Calculated properties

formula & case & method & remark & result \\
\hline
a vacancy of Pb paired with a vacancy of O at the 180° domain wall on (100) in tetragonal PbTiO3 & with a and b clamped to SrTiO3, charge 0, defect at (0, 0, 0) and (-0.5, -0.5, 0) of the non-polar parent's cell, one defect per 65 Å² of wall, wall moving held flat & HSE06 on r²SCAN+rVV10 geometries & not checked against measurements; the defect partly reverses its neighbours; may not be converged with the cell's length & easier-direction activation barrier for a domain-wall step across the defect 0.130 eV; energy barrier for the DW to step through the point defect, hard direction of motion 0.247 eV; overall DW propagation barrier across the defect site (easier direction) 0.899 eV; overall migration barrier of the domain wall past the defect in the harder direction 0.901 eV \\
nitrogen vacancy located in the (21-30) 180° domain wall of wurtzite-structure AlN & an IDB* with a kink every 2½ cells, whose step moves those kinks, at -2% biaxial strain across the polar axis, charge +1, one defect per 81 Å² of wall & LDA on r²SCAN+rVV10 geometries & not checked against measurements; uncorrected for its images' field, which can attract the wall & easier-direction activation barrier for a domain-wall step across the defect 0.696 eV; energy barrier for the DW to step through the point defect, hard direction of motion 0.701 eV; overall DW propagation barrier across the defect site (easier direction) 1.489 eV; overall migration barrier of the domain wall past the defect in the harder direction 1.509 eV \\
Mg in place of Zn at the 180° domain wall on (11-20) in wurtzite ZnO & the armchair inversion boundary, charge 0, one defect per 116 Å² of wall, wall moving held flat & r²SCAN+rVV10 & not checked against measurements & easier-direction activation barrier for a domain-wall step across the defect 0.985 eV; energy barrier for the DW to step through the point defect, hard direction of motion 0.985 eV; overall DW propagation barrier across the defect site (easier direction) 0.989 eV; overall migration barrier of the domain wall past the defect in the harder direction 0.989 eV; DW migration barrier, defect-free, same wall area 0.975 eV \\
Ga substituting for Zr at the 180° domain wall on (010) in ferroelectric orthorhombic (Pca2_1) ZrO2 & with the tetragonal pattern reversed and the polar layers in register, which is locally Pbca, charge -1, defect at (0, 0, 0) of the non-polar parent's cell, one defect per 54 Å² of wall, wall moving with oxygen crossing the cation plane & PBEsol on r²SCAN+rVV10 geometries & not checked against measurements; uncorrected for its images' field, which can attract the wall & easier-direction activation barrier for a domain-wall step across the defect 0.599 eV; energy barrier for the DW to step through the point defect, hard direction of motion 0.751 eV; overall DW propagation barrier across the defect site (easier direction) 0.812 eV; overall migration barrier of the domain wall past the defect in the harder direction 0.814 eV \\